First-principles data

Zr₃TaWC₅ in Cm, no. 8, neutral vacant zirconium site (site 2 of 3), 30-atom cell
functional: r²SCAN
average outward relaxation of the first-neighbor shell around the defect: 0.128 angstrom
largest atomic shift in the host crystal: 0.134 angstrom

MgPd₄As₂ in P1, no. 1, neutral vacant arsenic site (site 2 of 4), 28-atom cell
functional: r²SCAN
average outward relaxation of the first-neighbor shell around the defect: 0.184 angstrom
largest atomic shift in the host crystal: 1.331 angstrom

MoCuAl10 in P-1, neutral Al vacancy (next to 9 Al and 3 Cu), 36-atom cell
functional: r²SCAN
average outward relaxation of the first-neighbor shell around the defect: -0.009 angstrom
largest atomic shift in the host crystal: 0.199 angstrom

Zr₆MnIn₂ in P6̄2m, no. 189, neutral vacant indium site, 27-atom cell
functional: r²SCAN
average outward relaxation of the first-neighbor shell around the defect: -0.057 angstrom
largest atomic shift in the host crystal: 0.202 angstrom

In3Sn5 in Pmmm, neutral In vacancy (next to 2 In and 10 Sn), 32-atom cell
functional: r²SCAN
average outward relaxation of the first-neighbor shell around the defect: -0.164 angstrom
largest atomic shift in the host crystal: 0.455 angstrom

Ba2CaBiO6 in R-3, neutral O vacancy, 30-atom cell
functional: r²SCAN
average outward relaxation of the first-neighbor shell around the defect: 0.116 angstrom
largest atomic shift in the host crystal: 0.692 angstrom

La₂Pd₂Bi in P4/mbm, no. 127, neutral vacant palladium site, 30-atom cell
functional: r²SCAN
average outward relaxation of the first-neighbor shell around the defect: -0.034 angstrom
largest atomic shift in the host crystal: 0.238 angstrom

Cd₃SSe₂ in P3m1, no. 156, neutral vacant selenium site (site 3 of 4), 36-atom cell
functional: r²SCAN
average outward relaxation of the first-neighbor shell around the defect: -0.480 angstrom
largest atomic shift in the host crystal: 0.758 angstrom

Ca8AuBi5 in I-4, neutral Ca vacancy (site 1 of 2), 28-atom cell
functional: GGA-PBEsol
average outward relaxation of the first-neighbor shell around the defect: 0.027 angstrom
largest atomic shift in the host crystal: 0.974 angstrom

CaLaPd₂As₂ in P3̄m1, no. 164, neutral vacant calcium site, 24-atom cell
functional: r²SCAN
average outward relaxation of the first-neighbor shell around the defect: -0.018 angstrom
largest atomic shift in the host crystal: 0.065 angstrom

ordered Sn₀.₄Ge₀.₆ in I4₁, no. 80, neutral vacant tin site, 30-atom cell
functional: r²SCAN
average outward relaxation of the first-neighbor shell around the defect: -0.471 angstrom
largest atomic shift in the host crystal: 0.678 angstrom

ordered Mg₀.₅Zn₀.₅O in P4̄2₁m, no. 113, neutral vacant magnesium site (site 2 of 2), 32-atom cell
functional: r²SCAN
average outward relaxation of the first-neighbor shell around the defect: 0.352 angstrom
largest atomic shift in the host crystal: 0.356 angstrom

Zr₅Sb₃Se in P6₃/mcm, no. 193, neutral vacant zirconium site (5-fold site), 36-atom cell
functional: r²SCAN
average outward relaxation of the first-neighbor shell around the defect: -0.064 angstrom
largest atomic shift in the host crystal: 0.154 angstrom

AlB₃P₄ in R3m, no. 160, neutral vacant boron site (site 1 of 3), 32-atom cell
functional: r²SCAN
average outward relaxation of the first-neighbor shell around the defect: 0.026 angstrom
largest atomic shift in the host crystal: 0.068 angstrom

In₄Ga₃N₇ in R3m, no. 160, neutral indium-on-gallium antisite (site 1 of 3), 42-atom cell
functional: r²SCAN
average outward relaxation of the first-neighbor shell around the defect: 0.159 angstrom
largest atomic shift in the host crystal: 0.161 angstrom

In₂Al₅Sb₇ in Imm2, no. 44, neutral vacant aluminum site (site 2 of 3), 28-atom cell
functional: GGA-PBEsol
average outward relaxation of the first-neighbor shell around the defect: -0.379 angstrom
largest atomic shift in the host crystal: 0.750 angstrom

Ru₂CoAl₃ in P4/nmm, no. 129, neutral aluminum-on-ruthenium antisite (site 2 of 2), 24-atom cell
functional: r²SCAN
average outward relaxation of the first-neighbor shell around the defect: 0.103 angstrom
largest atomic shift in the host crystal: 0.133 angstrom

LaFeAl₁₁ in P1̄, no. 2, neutral vacant aluminum site (next to 12 Al, 1 Fe and 1 La), 26-atom cell
functional: r²SCAN
average outward relaxation of the first-neighbor shell around the defect: -0.018 angstrom
largest atomic shift in the host crystal: 0.203 angstrom

NaInGe in F4̄3m, no. 216, neutral vacant indium site, 24-atom cell
functional: r²SCAN
average outward relaxation of the first-neighbor shell around the defect: 0.105 angstrom
largest atomic shift in the host crystal: 0.153 angstrom

In₃AlP₂As₂ in C2, no. 5, neutral vacant arsenic site, 32-atom cell
functional: r²SCAN
average outward relaxation of the first-neighbor shell around the defect: -0.167 angstrom
largest atomic shift in the host crystal: 0.717 angstrom

Zr₂WMoS₈ in Pmm2, no. 25, neutral vacant sulfur site (next to 2 Mo and 1 Zr), 24-atom cell
functional: r²SCAN+D3(BJ)
average outward relaxation of the first-neighbor shell around the defect: 0.169 angstrom
largest atomic shift in the host crystal: 0.542 angstrom

ScFe₃ in R3̄m, no. 166, neutral iron-on-scandium antisite (20-fold site), 36-atom cell
functional: GGA-PBEsol
average outward relaxation of the first-neighbor shell around the defect: -0.027 angstrom
largest atomic shift in the host crystal: 0.088 angstrom

TiTaMo₄ in Cmmm, no. 65, neutral vacant molybdenum site (site 2 of 2), 36-atom cell
functional: r²SCAN
average outward relaxation of the first-neighbor shell around the defect: -0.047 angstrom
largest atomic shift in the host crystal: 0.061 angstrom

AuCu₂Zn in P4/mmm, no. 123, neutral gold-on-copper antisite, 32-atom cell
functional: r²SCAN
average outward relaxation of the first-neighbor shell around the defect: 0.059 angstrom
largest atomic shift in the host crystal: 0.091 angstrom